First-principles data

hexagonal Y₂ZrAl₆ (P6/mmm, No. 191) by PET-OMat-S (machine-learned potential) -> shear modulus (Hill average) 62.15 GPa, Young's modulus (Hill average) 148.7 GPa, elastic constant C11 175.4 GPa, elastic constant C12 45.72 GPa, elastic constant C13 49.11 GPa, elastic constant C33 111.2 GPa
orthorhombic Mo₂MnVPt₄ (Cmmm, No. 65) by SevenNet-l3i5 (machine-learned potential) -> shear modulus (Hill average) 91.86 GPa, Young's modulus (Hill average) 243.9 GPa, Poisson's ratio (Hill average) 0.328, longitudinal speed of sound in a polycrystal 4.876 km/s, transverse speed of sound in a polycrystal 2.469 km/s, elastic Debye temperature 335.2 K
HgTlGaSnBr4 (Cm) by DFT-PBEsol -> shear modulus (Hill average) 7.75 GPa, Young's modulus (Hill average) 20.44 GPa, Poisson's ratio (Hill average) 0.319, longitudinal speed of sound in a polycrystal 2.152 km/s, transverse speed of sound in a polycrystal 1.111 km/s
hexagonal WVRh₆ (P6̄m2, No. 187) by MACE-MPA-0 (machine-learned potential) -> shear modulus (Hill average) 134.8 GPa, Young's modulus (Hill average) 350.6 GPa, elastic constant C11 518.4 GPa, elastic constant C12 193.3 GPa, elastic constant C13 186.7 GPa, elastic constant C33 469.9 GPa
trigonal Cd₆S₅Se (P3m1, No. 156) by PET-MAD-S 1.6 (machine-learned potential) -> shear modulus (Hill average) 14.67 GPa, Young's modulus (Hill average) 40.61 GPa, elastic constant C11 79.92 GPa, elastic constant C12 51.94 GPa, elastic constant C13 43.91 GPa, elastic constant C33 87.48 GPa
RbKPdCl4 (Pmmm) by DFT-PBEsol -> shear modulus (Hill average) 7.84 GPa, Young's modulus (Hill average) 19.71 GPa, highest zone-centre vibration of the computed cell 334.9 cm⁻¹, Poisson's ratio (Hill average) 0.257, longitudinal speed of sound in a polycrystal 2.855 km/s, transverse speed of sound in a polycrystal 1.634 km/s
HfSnGe2O8 (Cm) by SevenNet-0+D3(BJ) (machine-learned potential) -> shear modulus (Hill average) 55.41 GPa, Young's modulus (Hill average) 149.5 GPa, Poisson's ratio (Hill average) 0.349, longitudinal speed of sound in a polycrystal 6.103 km/s, transverse speed of sound in a polycrystal 2.938 km/s, elastic Debye temperature 426.0 K
CaCdAl8O14 (C2) by PBE0 -> shear modulus (Hill average) 50.32 GPa, Young's modulus (Hill average) 133.9 GPa, highest zone-centre vibration of the computed cell 934.0 cm⁻¹, Poisson's ratio (Hill average) 0.330, longitudinal speed of sound in a polycrystal 7.715 km/s, transverse speed of sound in a polycrystal 3.885 km/s